DFT results

Ta2Ru3Ga (space group P4/mmm)
functional: r2SCAN
E_f: -0.49 eV per atom

Ca3Au8Al3 (space group C2/m)
functional: r2SCAN
E_f: -0.70 eV per atom

Mg4Pt5Cu intermetallic (space group P4/mmm, #123)
functional: r2SCAN
E_f: -0.76 eV per atom

BaCaPdAg intermetallic (space group R3m, #160)
functional: r2SCAN
E_f: -0.40 eV per atom

Ni5PdSbTe2 (space group I4mm, #107)
functional: r2SCAN
E_f: -0.18 eV per atom

calcium ruthenium palladium silicide (CaRuPdSi2) (space group I-4m2, #119)
functional: r2SCAN
E_f: -0.81 eV per atom

sodium samarium scandium telluride (Na3SmSc2Te6) (space group C2/m, #12)
functional: r²SCAN+rVV10
E_f: -1.46 eV per atom

ferric orthophosphate (space group Pc, #7)
functional: r²SCAN+U
E_f: -2.16 eV per atom
experimental value: FePO4 (heterosite, Pnma): formation enthalpy = -299.6 kcal/mol

CsRh(SeO4)2 (space group P-3)
functional: r2SCAN
E_f: -0.97 eV per atom

ZnAt2 (space group P4_2/nmc, #137)
functional: r²SCAN+rVV10
E_f: -0.46 eV per atom

SrAg4As2 (space group R-3m)
functional: r2SCAN
E_f: -0.38 eV per atom

Sr3AuSn3 intermetallic (space group C2/m, #12)
functional: r2SCAN
E_f: -0.79 eV per atom

LaZnGeO (space group P4/nmm, #129)
functional: r2SCAN
E_f: -1.75 eV per atom

Ba3InBi3 intermetallic (space group Pnma, #62)
functional: r²SCAN+rVV10
E_f: -1.00 eV per atom

aluminum chromium uranium oxide (AlCrUO6) (space group P-31c, #163)
functional: r²SCAN+U
E_f: -3.00 eV per atom

lithium platinum aluminum germanide (Li4Pt2AlGe) (space group P-4m2, #115)
functional: r2SCAN
E_f: -0.69 eV per atom